Calculated properties

At the r2SCAN level, rhombohedral Ti2InN (R-3m) (remark: without LO-TO splitting) shows a highest phonon wavenumber at q = 0 (without LO–TO splitting) of 576 1/cm. At the PET-OMat-S (machine-learned potential) level, TiCuAl2 (Imm2) (on the lattice of CoCuAl2) (remark: without LO-TO splitting) shows a highest phonon wavenumber at q = 0 (without LO–TO splitting) of 485 1/cm. At the PET-OMAD-S+D3(BJ) (machine-learned potential) level, cubic Ba2CaH6 (Fm-3m) (remark: without LO-TO splitting) shows a highest phonon wavenumber at q = 0 (without LO–TO splitting) of 1232 1/cm. According to HSE06, hexagonal BaZnGe (P63/mmc) (remark: without LO-TO splitting) has a highest phonon wavenumber at q = 0 (without LO–TO splitting) of 189 1/cm.